DFT results

| Formula | Space group | System | Theory | Remark | Result | observed |
|---|---|---|---|---|---|---|
| Bi2AsS2 | C2/m | - | MACE-MPA-0 (machine-learned potential) | - | formation enthalpy -0.2 eV atom⁻¹ | - |
| Pt9AuSn2 | P4/mmm | +3% biaxial strain in the (001) plane, other dimensions held | r2SCAN meta-GGA | - | average DOS within approximately ±0.4 eV of the Fermi level 0.821 states/eV per atom; elastic strain energy 38.97 meV atom⁻¹; mean in-plane stress σ_∥ (positive = tensile) 11.81 GPa | - |
| orthorhombic HfMn₂TeO₈ | Cmmm | - | MACE-MPA-0 (machine-learned potential) | doubtful: it relaxed to a cell whose proportions differ from the given one's by over 8% | V/N 12 A^3/atom | - |
| hexagonal SnV₄C₂Se | P6̄m2 | - | PBEsol+SOC | - | average DOS within approximately ±0.2 eV of the Fermi level 0.717 states/eV per atom | - |
| orthorhombic NiTiSi₃ | Cmmm | - | PET-OMat-S (machine-learned potential) | - | bulk modulus B_0 144 GPa | - |
| trigonal Zr₂HfS₄Se₂ | P3̄m1 | - | DFT (PBEsol) | doubtful: it includes the strain energy of another functional's geometry | formation enthalpy -1.5 eV atom⁻¹ | - |
| Ca2PtO4 | Cmmm | - | r2SCAN meta-GGA | - | electron effective mass m* 1.28 m_e | - |
| orthorhombic AlZr₃O | Cmcm | - | SevenNet-l3i5 (machine-learned potential) | - | bulk modulus B_0 127 GPa | - |
| monoclinic YYbO₄ | Cm | - | DFT (PBEsol) | doubtful | electron effective mass m* 1.12 m_e | - |
| tetragonal NiSr₃N₂O | P4/mmm | +1.5% biaxial strain in the (001) plane | r2SCAN meta-GGA | - | net magnetization 0.0 μ_B/atom | - |
| orthorhombic NbTi₅HfSc | Amm2 | - | r2SCAN meta-GGA | - | calculated density 6.150 g cm⁻³; average nearest-neighbor distance 2.849 angstrom; cell length a 4.693 angstrom; lattice constant b 6.233 angstrom; c-axis length 10.26 angstrom; average of the 12 shortest interatomic distances from the Nb site 3.007 angstrom | - |
| cubic AlRuSr₂Se₆ | Fm3̄m | - | MACE-MPA-0 (machine-learned potential) | - | elastic constant C11 82.10 GPa; elastic constant C12 42.86 GPa; elastic constant C44 -5.58 GPa | - |
| rhombohedral SnSc₂CdO₆ | R3 | +1% uniaxial strain along [0001] | r2SCANh | - | calculated E_g 4.1 eV | - |
| tetragonal Ni₃CoRu₆ | P4mm | -1.2% biaxial strain in the (001) plane | SOGGA | - | average DOS within approximately ±0.2 eV of the Fermi level 1.335 states/eV per atom; spin polarization near E_F -4.52 % | - |
| monoclinic Al₄YLaCa₂Si₄ | C2/m | - | r2SCAN meta-GGA | - | V/N 22 A^3/atom | - |
| NaLuTe2 | R-3m | - | HSE06 hybrid DFT | - | formation enthalpy -1.5 eV atom⁻¹ | - |
| monoclinic C₄H₉PO₄Se | Pc | - | HSE06+D3 | - | calculated smallest direct gap 5.106 eV | - |
| cubic WCdBa₂O₆ | Fm3̄m | on the lattice of Ba2ZnWO6 | r2SCAN meta-GGA | - | Voigt–Reuss–Hill shear modulus 81.41 GPa; E_Hill 215.7 GPa; elastic constant C11 349.1 GPa; elastic constant C12 133.3 GPa; elastic constant C44 67.35 GPa | - |
| tetragonal AlMn₂Si | I4/mmm | spins ferromagnetic | r2SCAN meta-GGA | - | net magnetization 1.2 μ_B/atom | - |
| InGaCuO4 | R3m | - | DFT (PBEsol) | - | formation enthalpy -1.4 eV atom⁻¹ | - |
| Ru3Al2Si | Cmmm | +3% biaxial strain in the (100) plane | r2SCAN+rVV10 | - | average DOS within approximately ±0.2 eV of the Fermi level 0.579 states/eV per atom | - |
| omega-phase titanium | - | +1.2% shear strain between [11-20] and [1-100] | DFT (PBEsol) | - | calculated E_g 0.0 eV | unstrained Ti (P63/mmc): band gap 0 eV (a metal, no gap) |
| 2H-AgInO₂ | - | - | DFT (PBEsol) | - | bulk modulus B_0 124 GPa | - |
| trigonal TaHf₄Se₅Te₅ | P3m1 | - | r2SCAN+rVV10 | - | average DOS within approximately ±0.4 eV of the Fermi level 0.280 states/eV per atom | - |
| tetragonal GaRu₈ | I4/mmm | on the lattice of Cu8Ga | HSE06 hybrid DFT | - | calculated E_g 0.0 eV | - |
| trigonal InGa₂P₃ | P3m1 | - | HSE06@PBE | - | calculated smallest direct gap 1.674 eV | - |
| cubic Ni₄MnY | F4̄3m | - | r2SCAN meta-GGA | - | V/N 14 A^3/atom | - |
| monoclinic Ge₇C | Pm | - | DFT (PBEsol) | - | V/N 20 A^3/atom | - |
| rhombohedral NiPt₂Co₅ | R3m | - | PET-OMat-S (machine-learned potential) | - | elastic constant C44 80.94 GPa; Voigt-Reuss-Hill Poisson ratio ν_VRH 0.292; polycrystalline P-wave velocity 5.241 km/s; shear sound speed (polycrystalline) 2.839 km/s; Debye characteristic temperature from elastic data 407.9 K | - |
| CsKCa2As2 | P4mm | - | DFT (PBEsol) | - | index of refraction n for 193 nm light 1.075; k (193 nm) 1.283; static refractive index n(0) averaged over directions 2.482 | - |
| tetragonal tungsten bronze Nb₅LaK₂O₁₅ | P4/mbm | - | DFT (PBEsol) | - | electron effective mass m* 0.82 m_e | - |
| trigonal Li₂Mg₂Sr₃As₄ | P3̄m1 | - | PET-OMat-S+D3(BJ) (machine-learned potential) | - | formation enthalpy -1.0 eV atom⁻¹ | - |